Simulation summary

Q: What does r2SCAN give for Y₅SiS₄ (space group No. 87) (spin-orbit: if heavy)?
A: The line resistivity at 8 nm linewidth and 300 K (square cross-section, r2SCAN with any spin-orbit coupling correction) is 31.4 μΩ cm.

Task: estimate the r2SCAN result for Mo₂RuAl₄B₂ (space group No. 65) (spin-orbit: if heavy).
Answer: line resistivity at 8 nm linewidth and 300 K (square cross-section, r2SCAN with any spin-orbit coupling correction) 33.4 μΩ cm

Task: estimate the r2SCAN result for AlZr₃N₂ (space group No. 194).
Answer: line resistivity at 8 nm linewidth and 300 K (square cross-section, r2SCAN with any spin-orbit coupling correction) 83.6 μΩ cm, Drude momentum relaxation time of electrons at room temperature in r2SCAN, with any spin-orbit coupling correction included 10.3 fs, phonon-limited resistivity at 77 K from the Ziman formula (r2SCAN, including any spin-orbit correction) 6.22 μΩ cm, ħω_p (r²SCAN) 2.72 eV, relative increase in electron-phonon resistivity with temperature at room temperature in r²SCAN (spin-orbit correction included, if any) 0.419 % per K and resistivity anisotropy ρ_max/ρ_min (r2SCAN, with any spin-orbit correction) 1.14

Task: estimate the r2SCAN result for La₃GeSe₂ (space group No. 71).
Answer: line resistivity at 8 nm linewidth and 300 K (square cross-section, r2SCAN with any spin-orbit coupling correction) 44.4 μΩ cm, electron mean free time in the Drude model at room temperature 15.9 fs, phonon-limited resistivity at 77 K from the Ziman formula (r2SCAN, including any spin-orbit correction) 4.53 μΩ cm, ħω_p (r²SCAN) 3.41 eV, relative increase in electron-phonon resistivity with temperature at room temperature in r²SCAN (spin-orbit correction included, if any) 0.354 % per K and resistivity anisotropy ρ_max/ρ_min (r2SCAN, with any spin-orbit correction) 1.18

Q: What does r2SCAN give for La₂MgSi₂S₂ (space group No. 166) (spin-orbit: if heavy)?
A: The line resistivity at 8 nm linewidth and 300 K (square cross-section, r2SCAN with any spin-orbit coupling correction) is 31.6 μΩ cm.

Task: estimate the r2SCAN result for Ni₂Zn₂Ga (space group No. 164) (spin-orbit: if heavy).
Answer: line resistivity at 8 nm linewidth and 300 K (square cross-section, r2SCAN with any spin-orbit coupling correction) 17.6 μΩ cm

Task: estimate the r2SCAN result for Ti₂GaC (space group No. 166) (spin-orbit: if heavy).
Answer: line resistivity at 8 nm linewidth and 300 K (square cross-section, r2SCAN with any spin-orbit coupling correction) 20.9 μΩ cm

Task: estimate the r2SCAN result for Sc₄SiSe₃ (space group No. 139).
Answer: line resistivity at 8 nm linewidth and 300 K (square cross-section, r2SCAN with any spin-orbit coupling correction) 31.0 μΩ cm, electron mean free time in the Drude model at room temperature 12.3 fs, phonon-limited resistivity at 77 K from the Ziman formula (r2SCAN, including any spin-orbit correction) 2.84 μΩ cm, ħω_p (r²SCAN) 4.13 eV, relative increase in electron-phonon resistivity with temperature at room temperature in r²SCAN (spin-orbit correction included, if any) 0.378 % per K and resistivity anisotropy ρ_max/ρ_min (r2SCAN, with any spin-orbit correction) 1.87

Task: estimate the r2SCAN result for ScTiB₄ (space group No. 47) (spin-orbit: if heavy).
Answer: line resistivity at 8 nm linewidth and 300 K (square cross-section, r2SCAN with any spin-orbit coupling correction) 20.8 μΩ cm

Q: What does r2SCAN give for Sc₃S₄ (space group No. 12) (spin-orbit: if heavy)?
A: The line resistivity at 8 nm linewidth and 300 K (square cross-section, r2SCAN with any spin-orbit coupling correction) is 47.8 μΩ cm.

Q: What does r2SCAN give for Ni₂GaAl₂ (space group No. 107)?
A: The line resistivity at 8 nm linewidth and 300 K (square cross-section, r2SCAN with any spin-orbit coupling correction) is 22.4 μΩ cm, the Drude momentum relaxation time of electrons at room temperature in r2SCAN, with any spin-orbit coupling correction included is 11.8 fs, the phonon-limited resistivity at 77 K from the Ziman formula (r2SCAN, including any spin-orbit correction) is 2.23 μΩ cm, the r2SCAN plasma energy including any spin-orbit correction is 5.65 eV, the relative increase in electron-phonon resistivity with temperature at room temperature in r²SCAN (spin-orbit correction included, if any) is 0.359 % per K and the resistivity anisotropy ρ_max/ρ_min (r2SCAN, with any spin-orbit correction) is 1.33.

Q: What does r2SCAN give for Ti4SiC3 (space group P63/mmc) (spin-orbit: if heavy)?
A: The line resistivity at 8 nm linewidth and 300 K (square cross-section, r2SCAN with any spin-orbit coupling correction) is 43.2 μΩ cm.

Task: estimate the r2SCAN result for NiCuBe2 (space group Fm-3m) (spin-orbit: if heavy).
Answer: line resistivity at 8 nm linewidth and 300 K (square cross-section, r2SCAN with any spin-orbit coupling correction) 12.3 μΩ cm

Task: estimate the r2SCAN result for Ca₃Pd₃Al (space group No. 63) (spin-orbit: if heavy).
Answer: line resistivity at 8 nm linewidth and 300 K (square cross-section, r2SCAN with any spin-orbit coupling correction) 22.7 μΩ cm

Q: What does r2SCAN give for Zr₅BC₄ (space group No. 87) (spin-orbit: if heavy)?
A: The line resistivity at 8 nm linewidth and 300 K (square cross-section, r2SCAN with any spin-orbit coupling correction) is 23.6 μΩ cm.

Task: estimate the r2SCAN result for Ti2AlC (space group P4/nmm).
Answer: line resistivity at 8 nm linewidth and 300 K (square cross-section, r2SCAN with any spin-orbit coupling correction) 35.5 μΩ cm, Drude momentum relaxation time of electrons at room temperature in r2SCAN, with any spin-orbit coupling correction included 15.4 fs, phonon-limited electrical resistivity at 77 K from the Ziman formula 2.87 μΩ cm, r2SCAN plasma energy including any spin-orbit correction 3.28 eV, relative increase in electron-phonon resistivity with temperature at room temperature in r²SCAN (spin-orbit correction included, if any) 0.429 % per K and resistivity anisotropy ρ_max/ρ_min (r2SCAN, with any spin-orbit correction) 5.33

Task: estimate the r2SCAN result for Sc₂Zr₆TiC₉ (space group No. 162) (spin-orbit: if heavy).
Answer: line resistivity at 8 nm linewidth and 300 K (square cross-section, r2SCAN with any spin-orbit coupling correction) 31.0 μΩ cm

Task: estimate the r2SCAN result for Na₅Ca₂LaN₂ (space group No. 156) (spin-orbit: if heavy).
Answer: line resistivity at 8 nm linewidth and 300 K (square cross-section, r2SCAN with any spin-orbit coupling correction) 16.1 μΩ cm

Q: What does r2SCAN give for Nb₅S₄ (space group No. 87)?
A: The line resistivity at 8 nm linewidth and 300 K (square cross-section, r2SCAN with any spin-orbit coupling correction) is 89.9 μΩ cm, the electron mean free time in the Drude model at room temperature is 5.1 fs, the phonon-limited resistivity at 77 K from the Ziman formula (r2SCAN, including any spin-orbit correction) is 15.37 μΩ cm, the ħω_p (r²SCAN) is 3.07 eV, the relative increase in electron-phonon resistivity with temperature at room temperature in r²SCAN (spin-orbit correction included, if any) is 0.369 % per K and the resistivity anisotropy ρ_max/ρ_min (r2SCAN, with any spin-orbit correction) is 1.61.

Q: What does r2SCAN give for AlB2-type scandium diboride (spin-orbit: if heavy)?
A: The line resistivity at 8 nm linewidth and 300 K (square cross-section, r2SCAN with any spin-orbit coupling correction) is 20.0 μΩ cm.

Task: estimate the r2SCAN result for Ni₃Ga₂Al (space group No. 191) (spin-orbit: if heavy).
Answer: line resistivity at 8 nm linewidth and 300 K (square cross-section, r2SCAN with any spin-orbit coupling correction) 6.3 μΩ cm

Q: What does r2SCAN give for Ca₄YScN₄ (space group No. 10)?
A: The line resistivity at 8 nm linewidth and 300 K (square cross-section, r2SCAN with any spin-orbit coupling correction) is 26.8 μΩ cm, the Drude momentum relaxation time of electrons at room temperature in r2SCAN, with any spin-orbit coupling correction included is 92.5 fs, the phonon-limited resistivity at 77 K from the Ziman formula (r2SCAN, including any spin-orbit correction) is 0.78 μΩ cm, the r2SCAN plasma energy including any spin-orbit correction is 2.46 eV, the relative increase in electron-phonon resistivity with temperature at room temperature in r²SCAN (spin-orbit correction included, if any) is 0.417 % per K and the resistivity anisotropy ρ_max/ρ_min (r2SCAN, with any spin-orbit correction) is 98.88.

Q: What does r2SCAN give for TiGeSi (space group No. 43) (spin-orbit: if heavy)?
A: The line resistivity at 8 nm linewidth and 300 K (square cross-section, r2SCAN with any spin-orbit coupling correction) is 25.7 μΩ cm.

Task: estimate the r2SCAN result for ScSiB (space group No. 187) (spin-orbit: if heavy).
Answer: line resistivity at 8 nm linewidth and 300 K (square cross-section, r2SCAN with any spin-orbit coupling correction) 53.8 μΩ cm

Q: What does r2SCAN give for Sc₄MgB₄N₃ (space group No. 164) (spin-orbit: if heavy)?
A: The line resistivity at 8 nm linewidth and 300 K (square cross-section, r2SCAN with any spin-orbit coupling correction) is 45.7 μΩ cm.

Q: What does r2SCAN give for Rh₃B₂ (space group No. 167) (spin-orbit: if heavy)?
A: The line resistivity at 8 nm linewidth and 300 K (square cross-section, r2SCAN with any spin-orbit coupling correction) is 29.5 μΩ cm.

Q: What does r2SCAN give for LiCa₂Al (space group No. 225)?
A: The line resistivity at 8 nm linewidth and 300 K (square cross-section, r2SCAN with any spin-orbit coupling correction) is 81.9 μΩ cm, the Drude momentum relaxation time of electrons at room temperature in r2SCAN, with any spin-orbit coupling correction included is 11.8 fs, the phonon-limited resistivity at 77 K from the Ziman formula (r2SCAN, including any spin-orbit correction) is 8.44 μΩ cm, the r2SCAN plasma energy including any spin-orbit correction is 2.73 eV, the relative increase in electron-phonon resistivity with temperature at room temperature in r²SCAN (spin-orbit correction included, if any) is 0.364 % per K and the resistivity anisotropy ρ_max/ρ_min (r2SCAN, with any spin-orbit correction) is 1.00.

Q: What does r2SCAN give for CaMg₂ (space group No. 227)?
A: The line resistivity at 8 nm linewidth and 300 K (square cross-section, r2SCAN with any spin-orbit coupling correction) is 27.6 μΩ cm, the Drude momentum relaxation time of electrons at room temperature in r2SCAN, with any spin-orbit coupling correction included is 18.8 fs, the phonon-limited resistivity at 77 K from the Ziman formula (r2SCAN, including any spin-orbit correction) is 1.31 μΩ cm, the r2SCAN plasma energy including any spin-orbit correction is 5.28 eV, the relative increase in electron-phonon resistivity with temperature at room temperature in r²SCAN (spin-orbit correction included, if any) is 0.367 % per K and the resistivity anisotropy ρ_max/ρ_min (r2SCAN, with any spin-orbit correction) is 1.00.

Q: What does r2SCAN give for MgCoB4 (space group Cmmm) (spin-orbit: if heavy)?
A: The line resistivity at 8 nm linewidth and 300 K (square cross-section, r2SCAN with any spin-orbit coupling correction) is 28.1 μΩ cm.

Q: What does r2SCAN give for Mg₂Cu (space group No. 70) (spin-orbit: if heavy)?
A: The line resistivity at 8 nm linewidth and 300 K (square cross-section, r2SCAN with any spin-orbit coupling correction) is 18.4 μΩ cm.

Q: What does r2SCAN give for Ba5Pd4Cu4 (space group Immm)?
A: The line resistivity at 8 nm linewidth and 300 K (square cross-section, r2SCAN with any spin-orbit coupling correction) is 34.3 μΩ cm, the Drude momentum relaxation time of electrons at room temperature in r2SCAN, with any spin-orbit coupling correction included is 22.3 fs, the phonon-limited resistivity at 77 K from the Ziman formula (r2SCAN, including any spin-orbit correction) is 6.23 μΩ cm, the ħω_p (r²SCAN) is 2.73 eV, the relative increase in electron-phonon resistivity with temperature at room temperature in r²SCAN (spin-orbit correction included, if any) is 0.343 % per K and the resistivity anisotropy ρ_max/ρ_min (r2SCAN, with any spin-orbit correction) is 2.35.

Q: What does r2SCAN give for NaAgAl₃Si (space group No. 129) (spin-orbit: if heavy)?
A: The line resistivity at 8 nm linewidth and 300 K (square cross-section, r2SCAN with any spin-orbit coupling correction) is 29.1 μΩ cm.